Calculated properties

With HISS, we obtain for Ba2PdNiSb2 [P-6m2] (+2.4% biaxial strain in the (0001) plane) a calculated band gap Eg of 0.00 eV.
With HSE06+D3, we obtain for C2H6Zn [#14] a calculated band gap Eg of 5.60 eV.
Calculations on TiRu4In [#216] with HSE06 yield a calculated band gap Eg of 0.00 eV.
With r2SCAN, we obtain for PtIr4Al5 [#83] a calculated band gap Eg of 0.00 eV.
With HSE06, we obtain for SnSb2Te4 [#166] (uniaxial [1-100] strain of +1.5%, laterally clamped) a calculated band gap Eg of 0.51 eV.
Calculations on La2RhAl4Ge2 [#139] with HSE06 yield a calculated band gap Eg of 0.00 eV.
With PBEsol, we obtain for Sc5SnTe4 [#87] a calculated band gap Eg of 0.00 eV.
Calculations on PbHgSe2 [#38] (under 2 GPa pressure) with HSE06 yield a calculated band gap Eg of 0.00 eV.
With HSE12s, we obtain for SiBr4 [#15] (under 8 GPa pressure) a calculated band gap Eg of 5.21 eV.
With HISS, we obtain for TaAs [Fm-3m] a calculated band gap Eg of 0.00 eV.
With HSE06, we obtain for TaRh3Co3Al [#38] (strained +0.75% in shear between [001] and [010]) a calculated band gap Eg of 0.00 eV.
Calculations on BiSb3P4Te4 [#1] with LDA yield a calculated band gap Eg of 0.00 eV.
Calculations on ScInS2 [#194] (+1% biaxial strain parallel to (10-10), zero out-of-plane strain) with DD-r²SCANH+SOC yield a calculated band gap Eg of 1.15 eV.
Calculations on Ga2CS [P-4m2] with AM05 yield a calculated band gap Eg of 0.36 eV.
With SG4, we obtain for Sn2Si5C6Ge [#160] (under 7.5 GPa pressure) a calculated band gap Eg of 0.00 eV.
With LDA, we obtain for ZrMo3Se2Te6 [#156] a calculated band gap Eg of 0.00 eV.
With LDA, we obtain for W2MoS2Se2Te2 [#156] (remark: doubtful: the gap is so narrow that the bands may be crossed or inverted) a calculated band gap Eg of 0.07 eV.
With LDA, we obtain for VRuNiSi3 [#160] a calculated band gap Eg of 0.00 eV.
Calculations on Nb6Re [#148] with vdW-DF-cx yield a calculated band gap Eg of 0.00 eV.
Calculations on Zr4FeNiSb2 [#6] with PBEsol+DMFT yield a calculated band gap Eg of 0.00 eV.
Calculations on IrAuCd2In2 [#123] with OFR2 yield a calculated band gap Eg of 0.00 eV.
Calculations on MgBi2Te4 [R-3m] with GW (G0W0 from r²SCAN) yield a calculated band gap Eg of 1.22 eV.
With HSE03, we obtain for Sr3CdO4 [#221] a calculated band gap Eg of 1.60 eV.
Calculations on Te3Se4 [#12] (under 1.5 GPa pressure) with HSE06+D3(BJ) (remark: doubtful) yield a calculated band gap Eg of 0.25 eV.